First-principles data

Compound & Space group & Case & Functional & Remark & b(⁹¹Zr) (axial hf coupling, A∥ = a + 2b) [MHz] \\
\hline
monoclinic ZrO2 & P21/c & Se on O's site, charge +3, spin 1/2, on the O site with 3 Zr at a mean 2.09 Å, about C1 symmetry, nucleus: Zr with 7 O at 2.03 to 2.30 Å and 1 Se at 3.54 Å, 3.54 Å from the atom with the most spin & r2SCAN on HSE06 geometries & this charge is never the stable one; the isotropic part lacks core polarization; in a test radical the isotropic part was over 25% off the all-electron value & -1.42 \\
ordered Hf0.5Zr0.5O2 & No. 7 & pair made of an Al-for-Hf substitution and an interstitial H atom, polar orthorhombic phase, Hf and Zr in alternate (001) planes, charge +1, spin 1/2, about C1 symmetry, nucleus: Zr with 7 O at 2.04 to 2.29 Å, 2.28 Å from the atom with the most spin & PBEsol on HSE06 geometries & a lower, rearranged state exists; the isotropic part lacks core polarization & -0.01 \\